Computed values

[DFT (PBEsol)] CoP2O7 (C2, no. 5), neutral cobalt on the phosphorus site, supercell of 30 atoms (remark: doubtful: the cell isn't fully relaxed): density of states within about 0.4 eV of the Fermi energy = 0.447 states/eV per atom, spin polarization P close to the Fermi level = -24.97 %, total magnetic moment per cell = 0.931 Bohr magnetons, max. atomic spin moment ms = 0.601 Bohr magnetons
[r2SCAN meta-GGA] Sr2CuO3 (Immm, no. 71), lead substitutional on strontium, 1 out of 10: density of states within about 0.4 eV of the Fermi energy = 0.123 states/eV per atom
[DFT (PBEsol)] Ti2CoCu3Al2 (Pm), neutral Ti vacancy (next to 4 Al, 6 Cu and 4 Ti), 32-atom cell: density of states within about 0.4 eV of the Fermi energy = 0.657 states/eV per atom
[r2SCAN+D3(BJ)] NaSr2Ta3O9 (P-3m1), neutral O vacancy (5-fold site), 30-atom cell: density of states within about 0.4 eV of the Fermi energy = 0.268 states/eV per atom
[rMS-RPBEl] IrNiCu2Al4 (Cmm2, no. 35): density of states within about 0.4 eV of the Fermi energy = 0.280 states/eV per atom
[r2SCAN meta-GGA] Co3Pd2Ni3 (P3m1, no. 156): density of states within about 0.4 eV of the Fermi energy = 1.015 states/eV per atom, spin polarization P close to the Fermi level = -70.90 %, max. atomic spin moment ms = 2.015 Bohr magnetons
[r2SCAN meta-GGA] Rh6PtGa (C2/m, no. 12), neutral platinum monovacancy, supercell of 32 atoms: density of states within about 0.4 eV of the Fermi energy = 1.121 states/eV per atom
[r2SCAN meta-GGA] Sc3ZnGa2 (P4/mmm): density of states within about 0.4 eV of the Fermi energy = 0.519 states/eV per atom